Calculations on the reaction Mg-O + HF → Mg-F + H-O of one molecule with one Mg-O bond in amorphous CaMgSi₂O₆ network (at one 1.9 Å bond picked for a low transition state, with the attacked Mg bonded to 4 O, and the leaving O to 1 Si and 1 Mg at an angle of 141° to the bond, before the molecule comes) with r²SCAN+rVV10 (remark: a learned potential made the glass) yield an attacked-Mg Bader charge of 1.69 e and a leaving O Bader charge of -1.61 e.